Calculated properties

crystal	space group	system	functional	result
ordered Ge0.5Si0.5O2 (001)	#4	thickness t = 7.1 Å	PBE0@PBE	theoretical band gap Eg 5.37 eV
KCaCO3F	P-6m2	(11-20) surface, 10.3 Å film	HSE06	IP 6.98 eV